DFT results

[transition-state theory with Eckart tunneling on r2SCAN-D4//ωB97X-D3(BJ)] gas-phase ligand-exchange reaction TiI4 + SiH3N(CH3)2 → Ti(N(CH3)2)I3 + SiH3I (remark: not checked against measurements): log₁₀ of the second-order rate constant (cm³ molecule⁻¹ s⁻¹) in the infinite-pressure limit at 100 °C = -25.5, log₁₀ of the second-order rate constant (cm³ molecule⁻¹ s⁻¹) in the infinite-pressure limit at 200 °C = -23.4, log₁₀ of the second-order rate constant (cm³ molecule⁻¹ s⁻¹) in the infinite-pressure limit at 300 °C = -22.0, log₁₀ of the second-order rate constant (cm³ molecule⁻¹ s⁻¹) in the infinite-pressure limit at 400 °C = -20.9
[transition-state theory with Eckart tunneling on ωB97M-V//ωB97X-D3(BJ)] gas-phase reaction Al(CH3)3 + cyclo[NHSiH2NHSiH2] → Al(cyclo[NSiH2NHSiH2])(CH3)2 + CH4, second reactant: a molecular model of a silazane ring of two Si; surface modeled: silicon nitride (remark: not checked against measurements; a structure keeps a stray imaginary mode): log₁₀ of the second-order rate constant (cm³ molecule⁻¹ s⁻¹) in the infinite-pressure limit at 100 °C = -16.1, log₁₀ of the second-order rate constant (cm³ molecule⁻¹ s⁻¹) in the infinite-pressure limit at 200 °C = -15.8, log₁₀ of the second-order rate constant (cm³ molecule⁻¹ s⁻¹) in the infinite-pressure limit at 300 °C = -15.6, log₁₀ of the second-order rate constant (cm³ molecule⁻¹ s⁻¹) in the infinite-pressure limit at 400 °C = -15.5
[transition-state theory with Eckart tunneling on r2SCAN-D4//ωB97X-D3(BJ)] the gas-phase silylation Ir(acac)(CO)2 + SiH2Cl2 → Ir(SiHCl2)(CO)2 + Hacac, Hacac: acetylacetone (enol), acac: acetylacetonate (remark: not checked against measurements): log₁₀ of the second-order rate constant (cm³ molecule⁻¹ s⁻¹) in the infinite-pressure limit at 100 °C = -26.6, log₁₀ of the second-order rate constant (cm³ molecule⁻¹ s⁻¹) in the infinite-pressure limit at 200 °C = -24.0, log₁₀ of the second-order rate constant (cm³ molecule⁻¹ s⁻¹) in the infinite-pressure limit at 300 °C = -22.3, log₁₀ of the second-order rate constant (cm³ molecule⁻¹ s⁻¹) in the infinite-pressure limit at 400 °C = -21.0
[transition-state theory with Eckart tunneling on ωB97M-V//ωB97X-D3(BJ)] gas-phase reaction MoO2Br2 + Si(OCH3)(OSiH3)3 → MoO2(OSi(OSiH3)3)Br + CH3Br, second reactant: a molecular model of a methoxy group; surface modeled: silica (remark: not checked against measurements): log₁₀ of the second-order rate constant (cm³ molecule⁻¹ s⁻¹) in the infinite-pressure limit at 100 °C = -44.4, log₁₀ of the second-order rate constant (cm³ molecule⁻¹ s⁻¹) in the infinite-pressure limit at 200 °C = -38.7, log₁₀ of the second-order rate constant (cm³ molecule⁻¹ s⁻¹) in the infinite-pressure limit at 300 °C = -34.9, log₁₀ of the second-order rate constant (cm³ molecule⁻¹ s⁻¹) in the infinite-pressure limit at 400 °C = -32.1
[transition-state theory with Eckart tunneling on CCSD(T)//ωB97X-D3(BJ)] insertion reaction SiH2I2 + SiCl2 → SiH2ISiCl2I in the gas phase (remark: the same calculation in ωB97M-V missed its lab check on rates; may be far slower at low pressure; its basis overbinds saddles with such heavy atoms, so the barrier is probably too low): log₁₀ of the second-order rate constant (cm³ molecule⁻¹ s⁻¹) in the infinite-pressure limit at 100 °C = -20.2, log₁₀ of the second-order rate constant (cm³ molecule⁻¹ s⁻¹) in the infinite-pressure limit at 200 °C = -19.1, log₁₀ of the second-order rate constant (cm³ molecule⁻¹ s⁻¹) in the infinite-pressure limit at 300 °C = -18.4, log₁₀ of the second-order rate constant (cm³ molecule⁻¹ s⁻¹) in the infinite-pressure limit at 400 °C = -17.9
[transition-state theory with Eckart tunneling on ωB97M-V//ωB97X-D3(BJ)] gas-phase reaction MoOCl4 + SiH(OSiH3)3 → MoH(OSi(OSiH3)3)Cl4, second reactant: a molecular model of a hydride; surface modeled: silica (remark: not checked against measurements): log₁₀ of the second-order rate constant (cm³ molecule⁻¹ s⁻¹) in the infinite-pressure limit at 100 °C = -28.5, log₁₀ of the second-order rate constant (cm³ molecule⁻¹ s⁻¹) in the infinite-pressure limit at 200 °C = -25.9, log₁₀ of the second-order rate constant (cm³ molecule⁻¹ s⁻¹) in the infinite-pressure limit at 300 °C = -24.2, log₁₀ of the second-order rate constant (cm³ molecule⁻¹ s⁻¹) in the infinite-pressure limit at 400 °C = -22.9
[transition-state theory with Eckart tunneling on PBE0-D3(BJ)//ωB97X-D3(BJ)] the gas-phase oxidative addition Ru(CO)4 + NH3 → RuH(NH2)(CO)4 (remark: the same calculation in ωB97M-V missed its lab check on rates; may be far slower at low pressure): log₁₀ of the second-order rate constant (cm³ molecule⁻¹ s⁻¹) in the infinite-pressure limit at 100 °C = -25.1, log₁₀ of the second-order rate constant (cm³ molecule⁻¹ s⁻¹) in the infinite-pressure limit at 200 °C = -22.7, log₁₀ of the second-order rate constant (cm³ molecule⁻¹ s⁻¹) in the infinite-pressure limit at 300 °C = -21.1, log₁₀ of the second-order rate constant (cm³ molecule⁻¹ s⁻¹) in the infinite-pressure limit at 400 °C = -19.9
[transition-state theory with Eckart tunneling on PW6B95-D3(BJ)//ωB97X-D3(BJ)] CoCl + HCl abstraction channel of the gas-phase H + CoCl2 reaction (remark: not checked against measurements; in ωB97M-V at 300 °C it's limited by collisions, so only an upper bound; overstated, as the saddle lies below the reactants): log₁₀ of the second-order rate constant (cm³ molecule⁻¹ s⁻¹) in the infinite-pressure limit at 100 °C = -8.7, log₁₀ of the second-order rate constant (cm³ molecule⁻¹ s⁻¹) in the infinite-pressure limit at 200 °C = -8.6, log₁₀ of the second-order rate constant (cm³ molecule⁻¹ s⁻¹) in the infinite-pressure limit at 300 °C = -8.6, log₁₀ of the second-order rate constant (cm³ molecule⁻¹ s⁻¹) in the infinite-pressure limit at 400 °C = -8.5